HfZrTaSe6 [Cm]
functional: HSE06+D3(BJ)
volume: 22.3 Å³/atom

YPtAlGe [Cmcm]
functional: r2SCAN
volume: 19.3 Å³/atom

Fe2CoNiGe8 [Immm, #71], +1.6% biaxial strain in the (010) plane
functional: OFR2
density of states within about 0.4 eV of the Fermi level: 0.326 states/eV per atom
spin polarisation near the Fermi level: 33.82 %
largest spin moment on one atom: 0.815 μB

FeCo4Pd [P6/mmm, #191]
functional: rVV10
energy of formation: 0.08 eV/atom

Hf7AlC2N2 [Pmm2, #25], +1.5% biaxial strain in the (001) plane
functional: PBEsol
density of states within about 0.4 eV of the Fermi level: 0.490 states/eV per atom
energy relative to the unstrained cell: 8.631 meV/atom
mean in-plane stress, positive in tension: 5.957 GPa

Ga3In3P2Sb4 [Cm, #8], +1.5% biaxial strain in the (001) plane
functional: PBEsol
energy relative to the unstrained cell: 4.107 meV/atom
mean in-plane stress, positive in tension: 1.563 GPa

KTiF2Cl2 [P4/mmm, #123]
functional: MACE-MPA-0 (machine-learned potential)
remark: without LO-TO splitting
top optical phonon: 420 cm-1

KBeP [P63/mmc]
functional: HSE06
calculated band gap: 1.85 eV